DFT results

When the reaction of Al(CH3)2Cl with Si2Cl6 to form Al(SiCl3)(CH3)Cl and SiCl3CH3 in the gas phase is calculated with ωB97X-D3(BJ), the molar reaction entropy Δ_rS at T = 298 K and p = 1 bar is 13.8 J/(mol K) and the zero-point energy correction to the reaction enthalpy is 3.7 kJ mol⁻¹.
We ran ωB97X-D3(BJ) on the gas-phase reaction Rh(Me-amd)(CO)2 + N2H4 → Rh(NH2NH)(CO)2 + HMe-amd (HMe-amd: N,N'-dimethylacetamidine, Me-amd: N,N'-dimethylacetamidinate) and found that its molar reaction entropy Δ_rS at T = 298 K and p = 1 bar is 21.6 J/(mol K) and its zero-point energy correction to the reaction enthalpy is 2.8 kJ mol⁻¹.
We ran ωB97X-D3(BJ) on the gas-phase formation of WH2(O)Cl2 and BH2Cl from WH(O)Cl3 and BH3 via ligand exchange and found that its molar reaction entropy Δ_rS at T = 298 K and p = 1 bar is 18.1 J/(mol K) and its zero-point energy correction to the reaction enthalpy is 3.7 kJ mol⁻¹.
When the gas-phase formation of BH2Br and AlH2Br from BHBr2 and AlH3 via ligand exchange is calculated with ωB97X-D3(BJ), the molar reaction entropy Δ_rS at T = 298 K and p = 1 bar is 12.0 J/(mol K) and the zero-point energy correction to the reaction enthalpy is 6.5 kJ mol⁻¹.
We ran ωB97X-D3(BJ) on the gas-phase ligand exchange Cu(acac)2 + Al(CH3)3 → Cu(acac)(CH3) + Al(acac)(CH3)2 (acac: acetylacetonate) and found that its molar reaction entropy Δ_rS at T = 298 K and p = 1 bar is 12.8 J/(mol K) and its zero-point energy correction to the reaction enthalpy is 2.9 kJ mol⁻¹.
We ran ωB97X-D3(BJ) on the gas-phase insertion SiH(N(CH3)2)3 + GeH2 → CH3N(CH3)Si(GeH3)(N(CH3)2)N(CH3)CH3 and found that its molar reaction entropy Δ_rS at T = 298 K and p = 1 bar is -147.6 J/(mol K) and its zero-point energy correction to the reaction enthalpy is 11.1 kJ mol⁻¹.
We ran ωB97X-D3(BJ) on the gas-phase formation of ReClF5 and SiCl3F from ReF6 and SiCl4 via ligand exchange and found that its molar reaction entropy Δ_rS at T = 298 K and p = 1 bar is 20.2 J/(mol K) and its zero-point energy correction to the reaction enthalpy is 2.3 kJ mol⁻¹.
We ran ωB97X-D3(BJ) on the gas-phase reaction SiH2I2 + HBr → SiH2BrI + HI and found that its molar reaction entropy Δ_rS at T = 298 K and p = 1 bar is 6.3 J/(mol K) and its zero-point energy correction to the reaction enthalpy is -0.9 kJ mol⁻¹.
When the gas-phase ligand exchange GaH(C2H5)2 + AlH3 → GaH2(C2H5) + AlH2(C2H5) is calculated with ωB97X-D3(BJ), the molar reaction entropy Δ_rS at T = 298 K and p = 1 bar is 28.0 J/(mol K) and the zero-point energy correction to the reaction enthalpy is 1.4 kJ mol⁻¹.
When the gas-phase reaction of ZnCl2 with CH3CH(CH3)OH giving Zn(CH3CH(CH3)O)Cl and HCl is calculated with ωB97X-D3(BJ), the molar reaction entropy Δ_rS at T = 298 K and p = 1 bar is -10.4 J/(mol K) and the zero-point energy correction to the reaction enthalpy is -12.2 kJ mol⁻¹.
We ran ωB97X-D3(BJ) on the gas-phase protolysis Sn(CH3)4 + N2H4 → Sn(NH2NH)(CH3)3 + CH4 and found that its molar reaction entropy Δ_rS at T = 298 K and p = 1 bar is -2.3 J/(mol K) and its zero-point energy correction to the reaction enthalpy is -4.8 kJ mol⁻¹.
When the B(CH2)(CH3)2 + H2O abstraction channel of the gas-phase B(CH3)3 + OH reaction is calculated with ωB97X-D3(BJ), the molar reaction entropy Δ_rS at T = 298 K and p = 1 bar is 13.1 J/(mol K) and the zero-point energy correction to the reaction enthalpy is 1.3 kJ mol⁻¹.
When the gas-phase reaction SiH2I2 + H2O2 → SiH2IOOH + HI is calculated with ωB97X-D3(BJ), the molar reaction entropy Δ_rS at T = 298 K and p = 1 bar is -8.7 J/(mol K) and the zero-point energy correction to the reaction enthalpy is -10.6 kJ mol⁻¹.
We ran ωB97X-D3(BJ) on the gas-phase protolysis W(CH3)5Cl + HCl → W(CH3)4Cl2 + CH4 and found that its molar reaction entropy Δ_rS at T = 298 K and p = 1 bar is -7.7 J/(mol K) and its zero-point energy correction to the reaction enthalpy is 10.2 kJ mol⁻¹.
When the gas-phase reaction Ti(N(CH3)2)4 + cyclo[NHSiH2NHSiH2] → Ti(NHSiH2NHSiH2N(CH3)2)(N(CH3)2)3 (second reactant: a molecular model of a silazane ring of two Si; surface modeled: silicon nitride) is calculated with ωB97X-D3(BJ) (remark: a structure keeps a stray imaginary mode), the molar reaction entropy Δ_rS at T = 298 K and p = 1 bar is -177.7 J/(mol K) and the zero-point energy correction to the reaction enthalpy is 8.9 kJ mol⁻¹.
We ran ωB97X-D3(BJ) on the gas-phase reaction MoCl5 + Si(OCH3)(OSiH3)3 → Mo(CH3O)Cl4 + SiCl(OSiH3)3 (second reactant: a molecular model of a methoxy group; surface modeled: silica) and found that its molar reaction entropy Δ_rS at T = 298 K and p = 1 bar is 4.2 J/(mol K).
We ran PBE0-D3(BJ) on the gas-phase reaction Hf(OMe)3(OtBu) → Hf(OMe)3 + OtBu (remark: not checked against measurements) and found that its ΔS of reaction at T = 298 K and p = 1 bar is 192 J/(mol K).
When the gas-phase ligand exchange TaCp(CO)4 + AlCl3 → TaCl(CO)4 + AlCpCl2 is calculated with ωB97X-D3(BJ), the molar reaction entropy Δ_rS at T = 298 K and p = 1 bar is 16.1 J/(mol K) and the zero-point energy correction to the reaction enthalpy is -0.9 kJ mol⁻¹.
We ran ωB97X-D3(BJ) on the gas-phase reaction Ta(OH)3F2 + H2O → Ta(OH)4F + HF and found that its molar reaction entropy Δ_rS at T = 298 K and p = 1 bar is -17.1 J/(mol K) and its zero-point energy correction to the reaction enthalpy is -2.3 kJ mol⁻¹.
When the reaction of Mo(CH2CHCH2)4 with SiH4 to form Mo(CH2CHCH2)3(SiH3) and CH3CHCH2 in the gas phase is calculated with ωB97X-D3(BJ), the molar reaction entropy Δ_rS at T = 298 K and p = 1 bar is 74.0 J/(mol K) and the zero-point energy correction to the reaction enthalpy is -1.2 kJ mol⁻¹.
When the gas-phase reaction HCl + SiF(OSiH3)3 → HF + SiCl(OSiH3)3 (second reactant: a molecular model of a fluoride; surface modeled: silica) is calculated with ωB97X-D3(BJ), the molar reaction entropy Δ_rS at T = 298 K and p = 1 bar is 7.0 J/(mol K).
We ran ωB97X-D3(BJ) on the gas-phase reaction MoF5 + HCOOH → Mo(HCOO)F4 + HF and found that its molar reaction entropy Δ_rS at T = 298 K and p = 1 bar is -47.4 J/(mol K) and its zero-point energy correction to the reaction enthalpy is -4.1 kJ mol⁻¹.
When the gas-phase reaction Y(NMe2)3 + NH3 → Y(NH2)(NMe2)2 + HNMe2 is calculated with PBE0-D3(BJ) (remark: not checked against measurements), the ΔS of reaction at T = 298 K and p = 1 bar is 29 J/(mol K).
When the gas-phase reaction Hf(iBu)(OMe)3 → Hf(OMe)3 + iBu is calculated with PBE0-D3(BJ) (remark: not checked against measurements), the ΔS of reaction at T = 298 K and p = 1 bar is 205 J/(mol K).